crystal, system, method, remark, result
"Ge(111)-2×2 adatom surface, otherwise clean", "reaction Br* + H* → HBr(g) (recombinative desorption) at an adatom and the nearest rest atom (Ge-Br and Ge-H), 1.66 nm² surface cell", r2SCAN+rVV10, this method missed its lab check on barriers; no saddle was found, barrier height 1.64 eV
"hydroxylated α-Al2O3(0001), with 15.3 bridging OH per nm²", "reaction O-H* + (O)2AlEt* → (O)3Al* + C2H6 (later ligand exchange; following O-H* + AlEt3 → O-AlEt2* + C2H6 and then O-H* + O-AlEt2* → (O)2AlEt* + C2H6; the grafted Al is bonded to two O and one OH of the surface), 1.37 nm² cell", rev-vdW-DF2//r2SCAN+rVV10, r2SCAN+rVV10 missed its lab check on barriers, barrier height 1.02 eV; reverse barrier from the adsorbed products 1.30 eV
"hydroxylated α-cristobalite SiO2(101) (4.9 OH/nm², single silanols)", "etch step (*O)3SiF + H2O(g) → (*O)2SiF(OH) + *OH (H2O breaking the Si-O back bond; biaxially strained by +4%), 1.76 nm² surface cell", rev-vdW-DF2//r2SCAN+rVV10, r2SCAN+rVV10 missed its lab check on barriers; a higher saddle may lie on the way; the reference surface relaxed to a lower form, "forward barrier from the adsorbed state 1.45 eV; barrier height relative to the separated reactants 0.82 eV; E_a,rev 0.67 eV"
H:Si(100)-2×1 with both atoms of every dimer singly terminated, "reaction Si-H* + AlH3(NMe3) → Si-AlH2(NMe3)* + H2 (ligand exchange on a hydrogen-ended surface), 1.18 nm² supercell", HSE06-D3(BJ)//r2SCAN+rVV10 with a CCSD(T) cluster correction, not checked against measurements, forward barrier from the adsorbed state 1.50 eV; E_TS relative to the separated reactants 1.01 eV; reverse barrier from the adsorbed products 1.52 eV
a-Si3N4 with coverages of 4.3 nm⁻² for F and 4.3 nm⁻² for NH, "etch step H(g) → H (on the site's neighbour N), with none of the surface's bonds parted (the first reaction of H• near the Si-N back bond (to *NH) of (*N)2(*NH)SiF), near the site: one N that starts bonded to H at 1.01, Si at 1.69 and Si at 1.71 Å, 1.16 nm² cell", rev-vdW-DF2//r2SCAN+rVV10, "r2SCAN+rVV10 missed its lab check on barriers; another bond may react more easily; its edge-sharing tetrahedra may be unusually reactive; one patch of a glass that a learned potential made; one site of one small amorphous model; semilocal DFT tends to lower or remove radicals' barriers; the surface is metastable, as it has a lower form", "forward barrier from the adsorbed state 0.54 eV; barrier height relative to the separated reactants 0.43 eV; E_a,rev 1.26 eV; overall reaction barrier, taken as the greatest climb from any state to one after it 0.54 eV"